DFT-r2SCAN gives Ba7Nb4MoO20 (P3m1, trigonal) a Ba 5p orbital occupancy per atom of 5.9, a Ba 5p-band center vs. VBM (occupied states) of -10.70 eV, a Nb 4d orbital occupancy per atom of 2.7, a Nb 4d-band center vs. VBM (occupied states) of -3.19 eV, a Mo 4d orbital occupancy per atom of 3.5 and a Mo 4d-band center vs. VBM (occupied states) of -5.13 eV.

r2SCAN+rVV10 gives Na3LaI6 (C2, monoclinic) a calculated spin-orbit-corrected direct band-gap energy of 3.24 eV.

DFT-r2SCAN gives Au3O4 (P21/c) an elastic modulus c11 of 80.3 GPa, an elastic modulus c12 of 74.2 GPa, an elastic modulus c13 of 77.1 GPa, an elastic modulus c22 of 180 GPa, an elastic modulus c23 of 75.0 GPa and an elastic modulus c33 of 164 GPa.

DFT-r2SCAN predicts that MgHfPd2Ga2 (P-3m1, trigonal) has a Fermi-level density of states g(E_F) in the presence of SOC of 0.46 per eV per atom.